{"compound": "bare (0001)-oriented slab of hexagonal La2O3", "system": "Br atom (bonded to 2 La of the surface; accepting an H bond from O) of reacted HBr (split into Br (on La) and H (on O)), θ = 0.83 nm⁻²", "method": "r²SCAN on r²SCAN+rVV10 geometries", "remark": "other products may be lower", "ground-state q_Bader(Br) [e]": -0.77}